Computed values

gas-phase silyl group transfer between SiH<sub>2</sub>I<sub>2</sub> and SiH<sub>2</sub>Cl<sub>2</sub> producing SiHCl<sub>2</sub>SiHI<sub>2</sub> and H<sub>2</sub> by transition-state theory with Eckart tunneling on CCSD(T)//ωB97X-D3(BJ) (remark: not checked against measurements; its basis overbinds saddles with such heavy atoms, so the barrier is probably too low) -> decadic logarithm of the reaction rate constant in cm³ per molecule per second at 100 °C in the high-pressure limit -52.2, decadic logarithm of the reaction rate constant in cm³ per molecule per second at 200 °C in the high-pressure limit -44.3, decadic logarithm of the reaction rate constant in cm³ per molecule per second at 300 °C in the high-pressure limit -39.2, decadic logarithm of the reaction rate constant in cm³ per molecule per second at 400 °C in the high-pressure limit -35.5
reaction of GeCl<sub>4</sub> with CH<sub>3</sub>C(O)OH to form GeCl<sub>3</sub>OC(CH<sub>3</sub>)(O) and HCl in the gas phase by transition-state theory with Eckart tunneling on PBE0-D3(BJ)//ωB97X-D3(BJ) (remark: the same calculation in ωB97M-V missed its lab check on rates) -> decadic logarithm of the reaction rate constant in cm³ per molecule per second at 100 °C in the high-pressure limit -22.5, decadic logarithm of the reaction rate constant in cm³ per molecule per second at 200 °C in the high-pressure limit -20.8, decadic logarithm of the reaction rate constant in cm³ per molecule per second at 300 °C in the high-pressure limit -19.7, decadic logarithm of the reaction rate constant in cm³ per molecule per second at 400 °C in the high-pressure limit -18.9
gas-phase reaction Hf(CH3O)3Cp + SiH3NHSiH3 → Hf(N(SiH3)2)(CH3O)3 + CpH, second reactant: a molecular model of an imide bridge; surface modeled: silicon nitride by transition-state theory with Eckart tunneling on ωB97M-V//ωB97X-D3(BJ) (remark: not checked against measurements) -> decadic logarithm of the reaction rate constant in cm³ per molecule per second at 100 °C in the high-pressure limit -30.0, decadic logarithm of the reaction rate constant in cm³ per molecule per second at 200 °C in the high-pressure limit -27.1, decadic logarithm of the reaction rate constant in cm³ per molecule per second at 300 °C in the high-pressure limit -25.1, decadic logarithm of the reaction rate constant in cm³ per molecule per second at 400 °C in the high-pressure limit -23.6
vapor-phase conversion of RuCl4 into Ru(NH2)2Cl4 via N2H4 oxidative addition by transition-state theory with Eckart tunneling on CCSD(T)//ωB97X-D3(BJ) (remark: the same calculation in ωB97M-V missed its lab check on rates; a ground state's spin is unsure; spin-contaminated; needs a change of spin, so may be far slower; may be far slower at low pressure; the pair may be trapped as a complex; its basis overbinds saddles with such heavy atoms, so the barrier is probably too low) -> log10 k (k in cm³ molecule⁻¹ s⁻¹, 100 °C, triplet path, high-pressure limit) -16.9, log10 k (k in cm³ molecule⁻¹ s⁻¹, 200 °C, triplet path, high-pressure limit) -16.1, log10 k (k in cm³ molecule⁻¹ s⁻¹, 300 °C, triplet path, high-pressure limit) -15.6, log10 k (k in cm³ molecule⁻¹ s⁻¹, 400 °C, triplet path, high-pressure limit) -15.1
gas-phase addition of CH<sub>3</sub>OH onto W((CH<sub>3</sub>)<sub>3</sub>CN)2(N(CH<sub>3</sub>)<sub>2</sub>)2, yielding the adduct W((CH<sub>3</sub>)<sub>3</sub>CNH)((CH<sub>3</sub>)<sub>3</sub>CN)(N(CH<sub>3</sub>)<sub>2</sub>)2(CH<sub>3</sub>O) by transition-state theory with Eckart tunneling on ωB97M-V//ωB97X-D3(BJ) (remark: not checked against measurements; may be far slower at low pressure) -> decadic logarithm of the reaction rate constant in cm³ per molecule per second at 100 °C in the high-pressure limit -20.1, decadic logarithm of the reaction rate constant in cm³ per molecule per second at 200 °C in the high-pressure limit -19.2, decadic logarithm of the reaction rate constant in cm³ per molecule per second at 300 °C in the high-pressure limit -18.6, decadic logarithm of the reaction rate constant in cm³ per molecule per second at 400 °C in the high-pressure limit -18.1
gas-phase ligand exchange MoO2(acac)2 + BH3 → MoH(O)2(acac) + BH2OC(CH3)(CHC(CH3)(O)), acac: acetylacetonate by transition-state theory with Eckart tunneling on r2SCAN-D4//ωB97X-D3(BJ) (ωB97X-V for some structures) (remark: not checked against measurements; overstated, as the saddle lies below the reactants) -> decadic logarithm of the reaction rate constant in cm³ per molecule per second at 100 °C in the high-pressure limit -14.6, decadic logarithm of the reaction rate constant in cm³ per molecule per second at 200 °C in the high-pressure limit -14.3, decadic logarithm of the reaction rate constant in cm³ per molecule per second at 300 °C in the high-pressure limit -14.1, decadic logarithm of the reaction rate constant in cm³ per molecule per second at 400 °C in the high-pressure limit -14.0
exchange reaction Sn(CH<sub>3</sub>)<sub>4</sub>(g) + Zn(C<sub>2</sub>H<sub>5</sub>)<sub>2</sub>(g) → Sn(C<sub>2</sub>H<sub>5</sub>)(CH<sub>3</sub>)<sub>3</sub>(g) + Zn(C<sub>2</sub>H<sub>5</sub>)(CH<sub>3</sub>)(g) by transition-state theory with Eckart tunneling on PW6B95-D3(BJ)//ωB97X-D3(BJ) (remark: not checked against measurements) -> decadic logarithm of the reaction rate constant in cm³ per molecule per second at 100 °C in the high-pressure limit -33.7, decadic logarithm of the reaction rate constant in cm³ per molecule per second at 200 °C in the high-pressure limit -29.8, decadic logarithm of the reaction rate constant in cm³ per molecule per second at 300 °C in the high-pressure limit -27.2, decadic logarithm of the reaction rate constant in cm³ per molecule per second at 400 °C in the high-pressure limit -25.4
gas-phase reaction Hf(CH3O)(MeCp)2(CH3) + cyclo[CH2SiH2CH2SiH2] → Hf(CH2SiH2CH2SiH2OCH3)(MeCp)2(CH3), second reactant: a molecular model of a carbosilane ring of two Si; surface modeled: a low-k organosilicate by transition-state theory with Eckart tunneling on ωB97M-V//ωB97X-D3(BJ) (remark: not checked against measurements; part of the path wasn't followed, so the barrier may be higher) -> decadic logarithm of the reaction rate constant in cm³ per molecule per second at 100 °C in the high-pressure limit -28.4, decadic logarithm of the reaction rate constant in cm³ per molecule per second at 200 °C in the high-pressure limit -26.1, decadic logarithm of the reaction rate constant in cm³ per molecule per second at 300 °C in the high-pressure limit -24.6, decadic logarithm of the reaction rate constant in cm³ per molecule per second at 400 °C in the high-pressure limit -23.5
the gas-phase protolysis Sn(CH3O)2(CH3)2 + CH3OH → Sn(CH3O)3(CH3) + CH4 by transition-state theory with Eckart tunneling on PBE0-D3(BJ)//ωB97X-D3(BJ) (remark: the same calculation in ωB97M-V missed its lab check on rates) -> decadic logarithm of the reaction rate constant in cm³ per molecule per second at 100 °C in the high-pressure limit -30.7, decadic logarithm of the reaction rate constant in cm³ per molecule per second at 200 °C in the high-pressure limit -27.4, decadic logarithm of the reaction rate constant in cm³ per molecule per second at 300 °C in the high-pressure limit -25.2, decadic logarithm of the reaction rate constant in cm³ per molecule per second at 400 °C in the high-pressure limit -23.6
the gas-phase abstraction Co(EtCp)2 + CH3 → Co(cyclo[C(CHCH3)CHCHCHCH])(EtCp) + CH4 by transition-state theory with Eckart tunneling on ωB97M-V//ωB97X-D3(BJ) (remark: not checked against measurements) -> decadic logarithm of the reaction rate constant in cm³ per molecule per second at 100 °C in the high-pressure limit -16.9, decadic logarithm of the reaction rate constant in cm³ per molecule per second at 200 °C in the high-pressure limit -16.2, decadic logarithm of the reaction rate constant in cm³ per molecule per second at 300 °C in the high-pressure limit -15.6, decadic logarithm of the reaction rate constant in cm³ per molecule per second at 400 °C in the high-pressure limit -15.2
gas-phase protolysis SiH(N(CH3)2)3 + HCOOH → SiH(N(CH3)2)2(OCHO) + HN(CH3)2 by transition-state theory with Eckart tunneling on r2SCAN-D4//ωB97X-D3(BJ) (remark: the same calculation in ωB97M-V missed its lab check on rates; overstated, as the saddle lies below the reactants) -> decadic logarithm of the reaction rate constant in cm³ per molecule per second at 100 °C in the high-pressure limit -11.3, decadic logarithm of the reaction rate constant in cm³ per molecule per second at 200 °C in the high-pressure limit -12.2, decadic logarithm of the reaction rate constant in cm³ per molecule per second at 300 °C in the high-pressure limit -12.7, decadic logarithm of the reaction rate constant in cm³ per molecule per second at 400 °C in the high-pressure limit -13.0
gas-phase ligand exchange NbH3Cp2 + Al(CH3)3 → NbH3(CH3)Cp + Al(CH3)2Cp by transition-state theory with Eckart tunneling on PBE0-D3(BJ)//ωB97X-D3(BJ) (remark: not checked against measurements; one step's saddle wasn't found in DFT) -> decadic logarithm of the reaction rate constant in cm³ per molecule per second at 100 °C in the high-pressure limit -37.5, decadic logarithm of the reaction rate constant in cm³ per molecule per second at 200 °C in the high-pressure limit -31.6, decadic logarithm of the reaction rate constant in cm³ per molecule per second at 300 °C in the high-pressure limit -28.6, decadic logarithm of the reaction rate constant in cm³ per molecule per second at 400 °C in the high-pressure limit -26.6
gas-phase ligand exchange Ti(N(CH3)2)4 + Al(CH3)2Cl → Ti(N(CH3)2)3Cl + Al(N(CH3)2)(CH3)2 by transition-state theory with Eckart tunneling on PBE0-D3(BJ)//ωB97X-D3(BJ) (remark: not checked against measurements; a lower saddle may exist; overstated, as the saddle lies below the reactants) -> decadic logarithm of the reaction rate constant in cm³ per molecule per second at 100 °C in the high-pressure limit -9.6, decadic logarithm of the reaction rate constant in cm³ per molecule per second at 200 °C in the high-pressure limit -9.7, decadic logarithm of the reaction rate constant in cm³ per molecule per second at 300 °C in the high-pressure limit -10.5, decadic logarithm of the reaction rate constant in cm³ per molecule per second at 400 °C in the high-pressure limit -11.3
gas-phase abstraction Rh(EtCp)(cod) + CH3 → Rh(cyclo[C(CHCH3)CHCHCHCH])(cod) + CH4, cod: 1,5-cyclooctadiene by transition-state theory with Eckart tunneling on PW6B95-D3(BJ)//ωB97X-D3(BJ) (remark: not checked against measurements) -> decadic logarithm of the reaction rate constant in cm³ per molecule per second at 100 °C in the high-pressure limit -16.9, decadic logarithm of the reaction rate constant in cm³ per molecule per second at 200 °C in the high-pressure limit -16.3, decadic logarithm of the reaction rate constant in cm³ per molecule per second at 300 °C in the high-pressure limit -15.8, decadic logarithm of the reaction rate constant in cm³ per molecule per second at 400 °C in the high-pressure limit -15.4
exchange reaction NbI<sub>5</sub>(g) + TiCl<sub>4</sub>(g) → NbClI<sub>4</sub>(g) + TiCl<sub>3</sub>I(g) by transition-state theory with Eckart tunneling on PBE0-D3(BJ)//ωB97X-D3(BJ) (remark: not checked against measurements; overstated, as the saddle lies below the reactants) -> decadic logarithm of the reaction rate constant in cm³ per molecule per second at 100 °C in the high-pressure limit -14.6, decadic logarithm of the reaction rate constant in cm³ per molecule per second at 200 °C in the high-pressure limit -14.9, decadic logarithm of the reaction rate constant in cm³ per molecule per second at 300 °C in the high-pressure limit -15.0, decadic logarithm of the reaction rate constant in cm³ per molecule per second at 400 °C in the high-pressure limit -15.1
reaction of PtHCl(CO)<sub>2</sub> with H<sub>2</sub> to form PtH<sub>2</sub>(CO)<sub>2</sub> and HCl in the gas phase by transition-state theory with Eckart tunneling on ωB97M-V//ωB97X-D3(BJ) (remark: this method missed its lab check on rates) -> decadic logarithm of the reaction rate constant in cm³ per molecule per second at 100 °C in the high-pressure limit -30.1, decadic logarithm of the reaction rate constant in cm³ per molecule per second at 200 °C in the high-pressure limit -26.3, decadic logarithm of the reaction rate constant in cm³ per molecule per second at 300 °C in the high-pressure limit -23.8, decadic logarithm of the reaction rate constant in cm³ per molecule per second at 400 °C in the high-pressure limit -22.0
gas-phase reaction MoH2Cp2 + SiH(OSiH3)3 → MoH(Si(OSiH3)3)Cp2 + H2, second reactant: a molecular model of a hydride; surface modeled: silica by transition-state theory with Eckart tunneling on PW6B95-D3(BJ)//ωB97X-D3(BJ) (remark: not checked against measurements) -> decadic logarithm of the reaction rate constant in cm³ per molecule per second at 100 °C in the high-pressure limit -38.3, decadic logarithm of the reaction rate constant in cm³ per molecule per second at 200 °C in the high-pressure limit -33.3, decadic logarithm of the reaction rate constant in cm³ per molecule per second at 300 °C in the high-pressure limit -30.0, decadic logarithm of the reaction rate constant in cm³ per molecule per second at 400 °C in the high-pressure limit -27.6
Al(CH<sub>3</sub>CH(CH<sub>3</sub>)O)(CH<sub>3</sub>)Cl + HCl → Al(CH<sub>3</sub>CH(CH<sub>3</sub>)O)Cl<sub>2</sub> + CH<sub>4</sub> (gas phase) by transition-state theory with Eckart tunneling on PW6B95-D3(BJ)//ωB97X-D3(BJ) (remark: the same calculation in ωB97M-V missed its lab check on rates) -> decadic logarithm of the reaction rate constant in cm³ per molecule per second at 100 °C in the high-pressure limit -15.7, decadic logarithm of the reaction rate constant in cm³ per molecule per second at 200 °C in the high-pressure limit -15.2, decadic logarithm of the reaction rate constant in cm³ per molecule per second at 300 °C in the high-pressure limit -14.9, decadic logarithm of the reaction rate constant in cm³ per molecule per second at 400 °C in the high-pressure limit -14.6
reaction of Ti(CH<sub>3</sub>O)<sub>2</sub>Cl<sub>2</sub> with CH<sub>3</sub>OH to form Ti(CH<sub>3</sub>O)<sub>3</sub>Cl and HCl in the gas phase by transition-state theory with Eckart tunneling on CCSD(T)//ωB97X-D3(BJ) (remark: the same calculation in ωB97M-V missed its lab check on rates; its basis overbinds saddles with such heavy atoms, so the barrier is probably too low) -> decadic logarithm of the reaction rate constant in cm³ per molecule per second at 100 °C in the high-pressure limit -16.2, decadic logarithm of the reaction rate constant in cm³ per molecule per second at 200 °C in the high-pressure limit -15.9, decadic logarithm of the reaction rate constant in cm³ per molecule per second at 300 °C in the high-pressure limit -15.6, decadic logarithm of the reaction rate constant in cm³ per molecule per second at 400 °C in the high-pressure limit -15.4
gas-phase reaction Mo(MeCp)(CO)(NO) + Si(OH)(OSiH3)3 → MoH(OSi(OSiH3)3)(MeCp)(CO)(NO), second reactant: a molecular model of a lone silanol; surface modeled: silica by transition-state theory with Eckart tunneling on r2SCAN-D4//ωB97X-D3(BJ) (remark: not checked against measurements; overstated, as the saddle lies below the reactants) -> decadic logarithm of the reaction rate constant in cm³ per molecule per second at 100 °C in the high-pressure limit -10.7, decadic logarithm of the reaction rate constant in cm³ per molecule per second at 200 °C in the high-pressure limit -12.2, decadic logarithm of the reaction rate constant in cm³ per molecule per second at 300 °C in the high-pressure limit -13.1, decadic logarithm of the reaction rate constant in cm³ per molecule per second at 400 °C in the high-pressure limit -13.8
exchange reaction TaH<sub>3</sub>(CH<sub>3</sub>O)<sub>2</sub>(g) + SiH<sub>4</sub>(g) → TaH<sub>4</sub>(CH<sub>3</sub>O)(g) + SiH<sub>3</sub>OCH<sub>3</sub>(g) by transition-state theory with Eckart tunneling on ωB97M-V//ωB97X-D3(BJ) (remark: not checked against measurements; in ωB97M-V at 300 °C it's limited by the products' separation, so only an upper bound) -> decadic logarithm of the reaction rate constant in cm³ per molecule per second at 100 °C in the high-pressure limit -25.4, decadic logarithm of the reaction rate constant in cm³ per molecule per second at 200 °C in the high-pressure limit -21.6, decadic logarithm of the reaction rate constant in cm³ per molecule per second at 300 °C in the high-pressure limit -19.3, decadic logarithm of the reaction rate constant in cm³ per molecule per second at 400 °C in the high-pressure limit -18.1
exchange reaction TaH<sub>3</sub>(CH<sub>3</sub>O)<sub>2</sub>(g) + AlH<sub>3</sub>(g) → TaH<sub>4</sub>(CH<sub>3</sub>O)(g) + AlH<sub>2</sub>(CH<sub>3</sub>O)(g) by transition-state theory with Eckart tunneling on r2SCAN-D4//ωB97X-D3(BJ) (remark: not checked against measurements; in ωB97M-V at 300 °C it's limited by the products' separation, so only an upper bound; overstated, as the saddle lies below the reactants; the pair may be trapped as a complex) -> decadic logarithm of the reaction rate constant in cm³ per molecule per second at 100 °C in the high-pressure limit -18.1, decadic logarithm of the reaction rate constant in cm³ per molecule per second at 200 °C in the high-pressure limit -15.8, decadic logarithm of the reaction rate constant in cm³ per molecule per second at 300 °C in the high-pressure limit -14.3, decadic logarithm of the reaction rate constant in cm³ per molecule per second at 400 °C in the high-pressure limit -13.3
gas-phase abstraction Rh(EtCp)(cod) + H → Rh(cyclo[C(CH2CH2)CHCHCHCH])(cod) + H2, cod: 1,5-cyclooctadiene by transition-state theory with Eckart tunneling on r2SCAN-D4//ωB97X-D3(BJ) (remark: not checked against measurements) -> decadic logarithm of the reaction rate constant in cm³ per molecule per second at 100 °C in the high-pressure limit -12.1, decadic logarithm of the reaction rate constant in cm³ per molecule per second at 200 °C in the high-pressure limit -11.8, decadic logarithm of the reaction rate constant in cm³ per molecule per second at 300 °C in the high-pressure limit -11.6, decadic logarithm of the reaction rate constant in cm³ per molecule per second at 400 °C in the high-pressure limit -11.5
insertion reaction SiH<sub>2</sub>I<sub>2</sub> + GeH<sub>2</sub> → GeH<sub>3</sub>SiHI<sub>2</sub> in the gas phase by transition-state theory with Eckart tunneling on CCSD(T)//ωB97X-D3(BJ) (remark: the same calculation in ωB97M-V missed its lab check on rates; part of the path wasn't followed, so the barrier may be higher; overstated, as the saddle lies below the reactants; may be far slower at low pressure; its basis overbinds saddles with such heavy atoms, so the barrier is probably too low) -> decadic logarithm of the reaction rate constant in cm³ per molecule per second at 100 °C in the high-pressure limit -10.3, decadic logarithm of the reaction rate constant in cm³ per molecule per second at 200 °C in the high-pressure limit -10.9, decadic logarithm of the reaction rate constant in cm³ per molecule per second at 300 °C in the high-pressure limit -11.4, decadic logarithm of the reaction rate constant in cm³ per molecule per second at 400 °C in the high-pressure limit -11.6